r2SCAN+rVV10 gives a short-circuited Mo(110)/Hf0.5Zr0.5O2(001)/Mo(110) capacitor with a polar Pca2_1 film (8 cation planes thick, ordered alloy, bcc Mo strained to fit the film, abrupt single-domain model, polarization counted from cubic fluorite, with 1/2 F added for each outermost cation at its top interface, polarized away from the top interface, planes counted from the interface that the polarization points away from) (remark: not checked against measurements) an out-of-plane polar cation-anion offset in cation plane 2 of 0.29 Å, an out-of-plane polar cation-anion offset in cation plane 3 of 0.30 Å, an out-of-plane polar cation-anion offset in cation plane 4 of 0.30 Å, an out-of-plane polar cation-anion offset in cation plane 5 of 0.30 Å, an out-of-plane polar cation-anion offset in cation plane 6 of 0.30 Å and an out-of-plane polar cation-anion offset in cation plane 7 of 0.30 Å.